Relaxed structures from a DFT study of Se on Si's site at the perfect screw dislocation in Si (Fd-3m)

They can include metastable forms and reference structures, such as a clean host or a free molecule. Learned potentials proposed many of the starting structures, and made any amorphous part.

The defect in the dipole's cell (SeSi575), relaxed in r2SCAN:
576
Lattice="20.3435 -18.8596 1.9249 19.8426 18.8596 -1.9245 0 0 15.3992" pbc="T T T"
Si 28.892 9.812 -0.953
Si 13.284 8.971 -0.699
Si 26.659 9.067 -0.735
Si 13.279 6.614 -0.632
Si 15.506 9.772 -0.553
Si 24.413 13.012 -0.574
Si 17.763 5.876 -0.464
Si 24.441 5.922 -0.533
Si 19.982 6.683 -0.453
Si 19.975 9.039 -0.494
Si 22.196 9.845 -0.535
Si 15.508 12.129 -0.518
Si 22.191 12.203 -0.482
Si 17.726 12.933 -0.441
Si 17.79 3.521 -0.325
Si 17.707 15.288 -0.306
Si 19.916 16.105 -0.285
Si 13.569 -0.454 0.046
Si 15.733 0.362 -0.035
Si 32.549 0.355 0.03
Si 39.059 0.386 0.014
Si 19.849 18.456 -0.038
Si 5.596 0.443 0.083
Si 24.647 -3.5 0.386
Si 13.504 -2.813 0.358
Si 5.486 2.788 0.359
Si 34.532 3.471 0.407
Si 26.871 -2.698 0.54
Si 28.752 0.609 0.524
Si 11.319 -3.703 0.644
Si 32.298 2.676 0.558
Si 7.718 3.512 0.607
Si 11.307 -6.023 0.72
Si 7.711 5.887 0.7
Si 29.152 -6.655 0.832
Si 30.015 6.67 0.855
Si 30.023 9.03 0.925
Si 9.056 -6.688 1.046
Si 9.927 6.656 1.044
Si 9.928 9.021 0.963
Si 31.369 -5.89 1.171
Si 27.761 6.012 1.174
Si 12.163 9.765 1.182
Si 25.545 9.853 1.234
Si 31.371 -3.509 1.271
Si 12.203 2.678 1.346
Si 27.742 3.692 1.261
Si 14.411 5.84 1.337
Si 25.545 12.217 1.3
Si 6.764 -2.664 1.38
Si 16.633 6.644 1.436
Si 23.323 6.707 1.401
Si 16.629 9.001 1.388
Si 23.319 9.065 1.372
Si 18.849 9.805 1.431
Si 14.389 12.907 1.399
Si 4.545 -3.485 1.502
Si 33.607 -2.803 1.549
Si 25.559 2.795 1.533
Si 14.425 3.484 1.486
Si 21.103 5.904 1.478
Si 18.843 12.16 1.477
Si 21.059 12.968 1.467
Si 10.285 -0.55 1.602
Si 18.913 2.735 1.633
Si 21.124 3.547 1.608
Si 21.032 15.322 1.61
Si 25.514 0.435 1.838
Si 33.57 -0.469 1.937
Si 16.78 -0.432 1.948
Si 23.343 -0.38 1.909
Si 2.196 0.417 1.911
Si 12.404 0.354 1.88
Si 18.986 0.384 1.893
Si 6.676 -0.339 2.029
Si 35.767 0.364 1.953
Si 19.157 -16.122 2.187
Si 21.369 -15.305 2.205
Si 21.28 -3.539 2.202
Si 16.832 -2.785 2.181
Si 23.491 -2.722 2.247
Si 21.349 -12.95 2.334
Si 19.09 -6.7 2.336
Si 21.309 -5.893 2.344
Si 14.62 -3.59 2.288
Si 35.666 2.708 2.283
Si 4.361 3.575 2.286
Si 16.884 -12.221 2.379
Si 23.567 -12.146 2.407
Si 16.877 -9.862 2.426
Si 23.568 -9.788 2.438
Si 19.099 -9.057 2.381
Si 14.633 -5.945 2.42
Si 14.66 -13.023 2.475
Si 25.792 -6.624 2.508
Si 10.155 -2.773 2.512
Si 12.415 -9.092 2.626
Si 25.788 -8.98 2.573
Si 12.418 -6.743 2.631
Si 28.043 -3.491 2.581
Si 31.148 3.5 2.596
Si 28.03 -5.86 2.698
Si 8.813 2.868 2.654
Si 31.151 5.863 2.712
Si 8.71 0.562 2.931
Si 28.893 9.831 2.904
Si 7.936 -5.867 3.037
Si 28.768 0.6 2.968
Si 11.059 5.849 3.038
Si 32.514 -6.741 3.1
Si 28.893 2.912 3.123
Si 26.658 9.088 3.141
Si 7.947 -3.498 3.156
Si 30.252 -2.763 3.208
Si 11.061 3.483 3.179
Si 13.287 6.626 3.22
Si 26.651 6.737 3.151
Si 13.285 8.984 3.15
Si 24.434 5.936 3.326
Si 15.508 9.776 3.298
Si 22.193 9.838 3.312
Si 15.505 12.132 3.335
Si 24.411 12.999 3.266
Si 17.756 5.868 3.384
Si 19.977 6.676 3.394
Si 19.972 9.033 3.354
Si 22.189 12.196 3.365
Si 17.724 12.936 3.411
Si 34.726 -3.599 3.465
Si 3.397 -2.717 3.486
Si 15.563 2.699 3.47
Si 17.779 3.512 3.521
Si 24.443 3.581 3.453
Si 17.703 15.291 3.549
Si 36.936 -2.788 3.563
Si 22.235 2.771 3.556
Si 19.912 16.106 3.571
Si 3.241 -0.378 3.826
Si 20.093 -0.402 3.847
Si 36.911 -0.436 3.825
Si 26.728 -0.338 3.752
Si 15.605 0.356 3.824
Si 22.279 0.42 3.815
Si 19.846 18.455 3.85
Si 13.38 -0.459 3.928
Si 5.407 0.436 3.901
Si 32.511 0.367 3.914
Si 39.106 0.385 3.857
Si 22.494 -16.093 4.104
Si 18.038 -15.341 4.149
Si 17.95 -3.57 4.121
Si 20.16 -2.754 4.096
Si 24.633 -3.487 4.235
Si 13.491 -2.803 4.207
Si 30.398 -0.557 4.163
Si 5.472 2.795 4.211
Si 18.011 -12.986 4.283
Si 24.688 -12.931 4.335
Si 20.231 -12.178 4.27
Si 20.223 -9.821 4.308
Si 22.445 -9.017 4.348
Si 15.756 -6.726 4.332
Si 22.438 -6.658 4.295
Si 17.974 -5.924 4.254
Si 34.527 3.492 4.267
Si 13.541 -12.238 4.446
Si 15.759 -9.083 4.367
Si 24.66 -5.85 4.389
Si 26.852 -2.668 4.358
Si 32.305 2.692 4.418
Si 26.911 -12.149 4.504
Si 13.54 -9.886 4.506
Si 26.912 -9.794 4.514
Si 11.26 -3.526 4.458
Si 7.657 3.684 4.493
Si 11.267 -5.9 4.556
Si 7.669 6.003 4.566
Si 29.15 -6.687 4.686
Si 30.014 6.664 4.701
Si 29.142 -9.045 4.759
Si 9.931 9.02 4.814
Si 30.02 9.024 4.771
Si 9.052 -6.666 4.904
Si 9.922 6.664 4.89
Si 31.403 -6.023 5.009
Si 27.784 5.931 5.034
Si 12.168 9.752 5.049
Si 31.415 -3.701 5.072
Si 27.777 3.577 5.127
Si 25.53 9.877 5.091
Si 6.774 -2.696 5.202
Si 12.214 2.65 5.225
Si 14.409 5.834 5.191
Si 16.629 8.997 5.238
Si 23.312 9.07 5.225
Si 25.532 12.229 5.157
Si 4.553 -3.503 5.341
Si 14.433 3.471 5.343
Si 21.095 5.908 5.33
Si 16.633 6.639 5.288
Si 23.311 6.714 5.255
Si 18.851 9.803 5.281
Si 18.847 12.16 5.326
Si 14.385 12.909 5.253
Si 21.067 12.97 5.317
Si 33.6 -2.815 5.388
Si 25.563 2.796 5.379
Si 8.69 0.532 5.453
Si 18.903 2.738 5.481
Si 21.113 3.554 5.46
Si 21.043 15.327 5.458
Si 33.664 -0.46 5.74
Si 6.571 -0.372 5.735
Si 18.964 0.386 5.723
Si 25.628 0.447 5.665
Si 16.776 -0.434 5.753
Si 23.421 -0.37 5.754
Si 2.205 0.414 5.817
Si 35.831 0.358 5.792
Si 12.302 0.324 5.875
Si 19.169 -16.125 6.036
Si 16.825 -2.784 6.022
Si 21.38 -15.314 6.054
Si 14.615 -3.594 6.133
Si 21.282 -3.531 6.055
Si 23.494 -2.714 6.102
Si 35.677 2.699 6.123
Si 4.358 3.573 6.143
Si 21.355 -12.958 6.184
Si 16.886 -12.211 6.232
Si 19.1 -9.051 6.234
Si 19.092 -6.695 6.19
Si 21.311 -5.887 6.197
Si 14.665 -13.011 6.334
Si 23.574 -12.155 6.258
Si 16.879 -9.854 6.279
Si 23.565 -9.799 6.287
Si 14.633 -5.948 6.261
Si 12.409 -9.086 6.449
Si 25.792 -9.018 6.417
Si 12.41 -6.73 6.434
Si 25.784 -6.656 6.351
Si 28.002 -3.511 6.393
Si 8.821 2.756 6.361
Si 31.118 3.486 6.447
Si 28.009 -5.876 6.537
Si 10.166 -2.882 6.506
Si 31.135 5.854 6.562
Si 30.354 -0.586 6.659
Si 10.268 -0.577 6.781
Si 28.89 9.819 6.751
Si 7.919 -5.862 6.897
Si 30.25 -2.897 6.906
Si 11.042 5.848 6.883
Si 32.52 -6.765 6.977
Si 7.918 -3.496 7.036
Si 28.889 2.795 7.029
Si 11.03 3.479 7.003
Si 26.644 6.742 6.969
Si 13.284 8.969 7.009
Si 26.653 9.086 6.974
Si 13.279 6.613 7.073
Si 15.505 9.771 7.147
Si 24.414 13.009 7.131
Si 17.764 5.876 7.239
Si 24.432 5.934 7.169
Si 19.975 9.038 7.209
Si 22.196 9.844 7.168
Si 15.505 12.128 7.182
Si 22.191 12.202 7.22
Si 34.712 -3.595 7.313
Si 3.417 -2.721 7.33
Si 15.581 2.706 7.331
Si 24.441 3.581 7.298
Si 19.982 6.682 7.251
Si 17.724 12.931 7.259
Si 36.923 -2.789 7.417
Si 22.231 2.77 7.4
Si 17.791 3.522 7.379
Si 17.702 15.286 7.393
Si 19.912 16.104 7.416
Si 32.379 0.31 7.603
Si 22.266 0.417 7.634
Si 13.571 -0.452 7.748
Si 3.375 -0.377 7.691
Si 20.067 -0.402 7.682
Si 26.624 -0.376 7.674
Si 36.873 -0.442 7.703
Si 15.736 0.364 7.669
Si 39.061 0.383 7.721
Si 19.844 18.456 7.67
Si 5.598 0.442 7.786
Si 20.152 -2.753 7.945
Si 28.728 0.578 7.856
Si 22.489 -16.092 7.968
Si 18.043 -15.34 7.994
Si 17.942 -3.565 7.97
Si 18.014 -12.986 8.13
Si 20.232 -12.18 8.116
Si 22.436 -6.665 8.144
Si 17.966 -5.921 8.105
Si 24.633 -3.506 8.08
Si 13.506 -2.811 8.059
Si 5.487 2.787 8.061
Si 34.517 3.465 8.1
Si 24.689 -12.932 8.195
Si 20.223 -9.825 8.156
Si 15.753 -9.081 8.219
Si 22.443 -9.021 8.196
Si 15.747 -6.725 8.184
Si 24.657 -5.865 8.234
Si 26.85 -2.698 8.215
Si 32.297 2.641 8.223
Si 13.525 -12.228 8.296
Si 11.321 -3.701 8.345
Si 7.718 3.511 8.308
Si 26.904 -12.132 8.402
Si 13.525 -9.864 8.353
Si 26.907 -9.784 8.391
Si 11.309 -6.02 8.421
Si 7.711 5.886 8.402
Si 29.144 -6.684 8.527
Si 29.143 -9.043 8.609
Si 30.013 6.668 8.554
Si 30.022 9.027 8.626
Si 9.057 -6.683 8.748
Si 9.926 6.656 8.747
Si 9.926 9.021 8.666
Si 31.377 -5.963 8.844
Si 31.373 -3.619 8.896
Si 27.751 3.683 8.937
Si 27.761 6.002 8.87
Si 12.16 9.768 8.892
Si 25.546 9.852 8.949
Si 12.204 2.679 9.048
Si 14.41 5.845 9.043
Si 25.547 12.215 9.008
Si 6.765 -2.665 9.082
Si 16.632 6.646 9.138
Si 23.323 6.709 9.109
Si 16.627 9.002 9.089
Si 23.319 9.066 9.077
Si 18.848 9.805 9.133
Si 14.381 12.911 9.095
Si 4.547 -3.488 9.206
Si 33.57 -2.811 9.23
Si 25.564 2.795 9.218
Si 14.425 3.487 9.19
Si 21.104 5.904 9.184
Si 18.841 12.16 9.178
Si 21.058 12.967 9.168
Si 10.286 -0.549 9.303
Si 18.916 2.736 9.338
Si 21.127 3.548 9.316
Si 21.03 15.321 9.31
Si 25.49 0.439 9.527
Si 33.45 -0.464 9.558
Si 23.328 -0.38 9.606
Si 35.682 0.344 9.626
Si 2.193 0.416 9.616
Si 12.405 0.355 9.582
Si 18.987 0.386 9.607
Si 16.781 -0.431 9.655
Si 6.679 -0.339 9.732
Si 19.156 -16.125 9.891
Si 21.367 -15.308 9.908
Si 21.279 -3.539 9.902
Si 16.833 -2.785 9.884
Si 23.487 -2.721 9.943
Si 21.346 -12.953 10.036
Si 19.09 -6.701 10.036
Si 21.308 -5.893 10.045
Si 14.621 -3.59 9.989
Si 35.643 2.691 9.976
Si 4.361 3.577 9.987
Si 16.88 -12.223 10.078
Si 23.564 -12.15 10.108
Si 16.875 -9.864 10.126
Si 23.564 -9.794 10.138
Si 19.097 -9.058 10.081
Si 14.633 -5.945 10.121
Si 14.656 -13.03 10.17
Si 25.786 -6.637 10.203
Si 28.025 -3.516 10.238
Si 10.156 -2.773 10.213
Si 12.414 -9.092 10.327
Si 25.782 -8.989 10.271
Si 12.418 -6.743 10.332
Si 28.8 0.54 10.31
Si 31.149 3.474 10.262
Si 28.018 -5.872 10.385
Si 8.813 2.869 10.354
Si 31.152 5.839 10.401
Si 8.712 0.563 10.633
Si 28.895 9.824 10.606
Si 7.937 -5.867 10.741
Si 11.059 5.852 10.74
Si 32.507 -6.738 10.807
Si 30.252 -2.83 10.771
Si 28.913 2.823 10.756
Si 26.666 9.066 10.849
Si 7.948 -3.498 10.858
Si 11.061 3.485 10.881
Si 13.284 6.637 10.927
Si 26.667 6.705 10.861
Si 13.279 8.999 10.862
Si 24.442 5.927 11.028
Si 15.505 9.782 10.998
Si 22.193 9.838 11.016
Si 15.5 12.138 11.032
Si 24.41 13 10.969
Si 34.709 -3.593 11.147
Si 17.757 5.869 11.086
Si 19.977 6.677 11.097
Si 19.972 9.033 11.056
Si 22.189 12.195 11.067
Si 17.719 12.94 11.11
Si 3.396 -2.718 11.187
Si 15.564 2.698 11.172
Si 17.78 3.512 11.224
Si 24.462 3.573 11.15
Si 17.695 15.295 11.243
Si 36.921 -2.787 11.257
Si 22.251 2.765 11.26
Si 19.906 16.108 11.268
Si 26.812 -0.33 11.362
Si 3.243 -0.377 11.527
Si 36.855 -0.435 11.504
Si 15.605 0.356 11.528
Si 22.303 0.415 11.53
Si 19.832 18.458 11.537
Si 30.269 -0.672 11.559
Si 13.38 -0.46 11.63
Si 20.11 -0.402 11.558
Si 32.393 0.304 11.583
Si 5.408 0.438 11.602
Si 39.067 0.383 11.551
Si 22.494 -16.093 11.806
Si 18.02 -15.351 11.847
Si 17.954 -3.57 11.823
Si 20.166 -2.754 11.799
Si 24.654 -3.48 11.921
Si 13.491 -2.804 11.908
Si 5.474 2.797 11.911
Si 18.004 -12.993 11.982
Si 24.689 -12.928 12.035
Si 20.225 -12.181 11.97
Si 20.222 -9.823 12.009
Si 22.445 -9.015 12.048
Si 15.757 -6.729 12.033
Si 22.443 -6.655 11.994
Si 17.975 -5.925 11.955
Si 26.874 -2.646 12.021
Si 34.495 3.464 11.962
Si 13.537 -12.247 12.141
Si 15.757 -9.086 12.067
Si 24.667 -5.843 12.083
Si 32.269 2.643 12.098
Si 26.912 -12.144 12.205
Si 13.54 -9.893 12.205
Si 26.915 -9.788 12.214
Si 11.26 -3.528 12.159
Si 7.659 3.688 12.194
Si 11.267 -5.903 12.257
Si 7.671 6.008 12.266
Si 29.15 -6.668 12.381
Si 30.023 6.64 12.395
Si 29.143 -9.03 12.46
Si 9.931 9.033 12.515
Si 30.021 9.006 12.47
Si 9.053 -6.671 12.606
Si 9.923 6.674 12.591
Si 31.394 -5.978 12.716
Si 31.404 -3.635 12.72
Si 27.814 5.856 12.734
Si 27.828 3.467 12.821
Si 12.159 9.787 12.758
Si 25.533 9.87 12.789
Si 6.774 -2.695 12.902
Si 12.213 2.649 12.924
Si 14.409 5.833 12.889
Si 16.628 9 12.936
Si 23.315 9.065 12.925
Si 25.533 12.224 12.857
Si 4.552 -3.502 13.042
Si 14.432 3.47 13.042
Si 21.098 5.905 13.03
Si 16.631 6.641 12.987
Si 23.317 6.707 12.955
Si 18.85 9.806 12.98
Si 18.845 12.163 13.023
Si 14.386 12.915 12.955
Si 21.065 12.972 13.015
Si 33.598 -2.815 13.085
Si 25.59 2.775 13.076
Si 8.691 0.533 13.153
Si 18.909 2.735 13.181
Si 21.121 3.55 13.159
Si 21.041 15.329 13.154
Si 25.737 0.433 13.334
Si 33.603 -0.463 13.418
Si 6.572 -0.371 13.435
Si 18.971 0.384 13.426
Si 16.781 -0.437 13.454
Si 23.495 -0.373 13.453
Si 2.196 0.417 13.51
Si 35.785 0.356 13.489
Si 12.299 0.323 13.575
Si 19.16 -16.125 13.733
Si 16.826 -2.787 13.723
Si 21.374 -15.313 13.752
Si 14.616 -3.596 13.833
Si 21.297 -3.529 13.755
Si 23.518 -2.716 13.796
Si 35.664 2.697 13.817
Si 4.358 3.577 13.841
Si 21.355 -12.955 13.882
Si 16.875 -12.222 13.93
Si 19.098 -9.054 13.933
Si 19.095 -6.696 13.889
Si 21.316 -5.886 13.895
Si 14.651 -13.032 14.03
Si 23.576 -12.148 13.957
Si 16.875 -9.862 13.978
Si 23.573 -9.789 13.986
Si 25.799 -6.631 14.048
Si 14.632 -5.951 13.961
Si 12.408 -9.095 14.148
Si 25.802 -8.999 14.115
Si 12.409 -6.736 14.134
Si 27.999 -3.449 14.076
Si 8.822 2.757 14.06
Si 31.128 3.468 14.149
Si 28.03 -5.834 14.237
Si 10.164 -2.883 14.205
Si 31.137 5.842 14.267
Si 10.266 -0.578 14.481
Si 7.919 -5.864 14.596
Si 30.26 -2.898 14.615
Se 30.413 -0.475 14.642
Si 11.043 5.849 14.58
Si 32.504 -6.714 14.69
Si 7.917 -3.498 14.735
Si 11.03 3.48 14.701
Si 26.657 6.715 14.652
Si 28.925 2.755 14.809
Si 34.716 -3.591 15.01
Si 3.415 -2.717 15.027
Si 15.581 2.703 15.027
Si 24.456 3.566 14.992
Si 36.926 -2.785 15.118
Si 22.242 2.764 15.098
Si 22.301 0.411 15.322
Si 3.372 -0.374 15.383
Si 20.089 -0.404 15.377
Si 26.703 -0.376 15.407
Si 36.869 -0.437 15.388
Si 20.159 -2.754 15.641
Si 22.489 -16.089 15.665
Si 18.035 -15.343 15.692
Si 17.946 -3.565 15.668
Si 18.011 -12.988 15.828
Si 20.23 -12.18 15.814
Si 22.442 -6.66 15.843
Si 17.967 -5.922 15.803
Si 24.692 -12.926 15.893
Si 20.225 -9.824 15.855
Si 15.752 -9.085 15.917
Si 22.446 -9.017 15.895
Si 15.747 -6.727 15.883
Si 24.666 -5.857 15.934
Si 13.526 -12.237 15.995
Si 26.907 -12.122 16.101
Si 13.524 -9.871 16.053
Si 26.913 -9.77 16.091
Si 29.148 -9.023 16.31
